DFT results

| Crystal | Symmetry | System | Method | Remark | Result |
|---|---|---|---|---|---|
| Hf$_{5}$WZn$_{2}$ | I4/mmm | - | DFT (LDA) | doubtful: it relaxed to a cell whose proportions differ from the given one's by over 8% | density of states N(E) averaged over approximately E$_{F}$ ± 0.2 eV 1.027 states/eV per atom |
| SrAuGe2 | Cmcm | -1% biaxial strain in the (001) plane | DFT-r2SCAN | - | density of states N(E) averaged over approximately E$_{F}$ ± 0.2 eV 0.364 states/eV per atom; strain energy 0.774 meV atom⁻¹; mean in-plane normal stress in the tension-positive convention -0.538 GPa |
| Ni$_{3}$In$_{2}$Se$_{2}$ shandite | - | - | vdW-DF-cx | - | density of states N(E) averaged over approximately E$_{F}$ ± 0.2 eV 0.576 states/eV per atom |
| NbMoAl$_{6}$ | P4/mmm | - | DFT-PBEsol | - | density of states N(E) averaged over approximately E$_{F}$ ± 0.2 eV 0.496 states/eV per atom; G$_{VRH}$ 88.83 GPa; isotropic Young's modulus in the Voigt–Reuss–Hill (VRH) scheme 219.9 GPa; elastic constant C$_{11}$ 212.3 GPa; elastic constant C$_{12}$ 140.9 GPa; elastic constant C$_{13}$ 68.71 GPa |
| MoNbCSi | R3m | at 3 GPa | vdW-DF-cx | - | density of states N(E) averaged over approximately E$_{F}$ ± 0.2 eV 0.858 states/eV per atom; average electron speed at the Fermi level 3.528 10⁵ m/s |
| TaMoCo$_{4}$Al$_{2}$ | P4/mmm | under biaxial strain of -1.5% in the (001) plane | DFT-PBEsol | - | density of states N(E) averaged over approximately E$_{F}$ ± 0.2 eV 0.730 states/eV per atom; spin polarization near the Fermi level -18.62 %; largest local magnetic moment (spin contribution) 0.929 μB; strain energy 3.315 meV atom⁻¹; mean in-plane normal stress in the tension-positive convention -2.071 GPa |
| Ta$_{3}$W$_{2}$Mo$_{3}$ | Immm | ε_[010] = +2.4%, uniaxial | DFT-r2SCAN | - | density of states N(E) averaged over approximately E$_{F}$ ± 0.2 eV 0.459 states/eV per atom; strain energy 7.470 meV atom⁻¹; uniaxial stress (+ tensile, − compressive) 5.795 GPa |
| Zr3Ti3GaBi2 | P-62m | - | BLYP | - | density of states N(E) averaged over approximately E$_{F}$ ± 0.2 eV 0.338 states/eV per atom |
| BaPbAs | P2$_{1}$/m | - | AM05 | - | density of states N(E) averaged over approximately E$_{F}$ ± 0.2 eV 0.631 states/eV per atom |
| Lu$_{3}$Ru$_{2}$Zn$_{4}$ | C2/m | - | DFT-HSE06 | - | density of states N(E) averaged over approximately E$_{F}$ ± 0.2 eV 0.365 states/eV per atom |
| HfCo$_{2}$P$_{2}$ | I4/mmm | - | LDA (VWN) | - | density of states N(E) averaged over approximately E$_{F}$ ± 0.2 eV 0.694 states/eV per atom; spin polarization near the Fermi level -4.49 %; largest local magnetic moment (spin contribution) 0.297 μB |
| Li$_{2}$AgSb | Amm2 | keeping the In$_{2}$AgSb lattice | DFT-r2SCAN | - | density of states N(E) averaged over approximately E$_{F}$ ± 0.2 eV 0.239 states/eV per atom; average electron speed at the Fermi level 3.797 10⁵ m/s |
| Cr$_{3}$Fe$_{5}$ | Cmmm | - | revTPSS | doubtful | density of states N(E) averaged over approximately E$_{F}$ ± 0.2 eV 0.980 states/eV per atom; spin polarization near the Fermi level -22.47 %; largest local magnetic moment (spin contribution) 1.400 μB |
| AgInGa5 | P4/mmm | -1.2% biaxial strain in the (110) plane | HSEsol+SOC | - | density of states N(E) averaged over approximately E$_{F}$ ± 0.2 eV 0.252 states/eV per atom; strain energy 0.104 meV atom⁻¹; mean in-plane normal stress in the tension-positive convention -0.322 GPa |
| Ti$_{8}$In | I4/mmm | - | DFT-r2SCAN | - | density of states N(E) averaged over approximately E$_{F}$ ± 0.2 eV 1.057 states/eV per atom |
| Ca$_{2}$Ni$_{3}$ | P-3m1 | keeping the Sr$_{2}$Ni$_{3}$ lattice | DFT-PBEsol | - | density of states N(E) averaged over approximately E$_{F}$ ± 0.2 eV 0.945 states/eV per atom |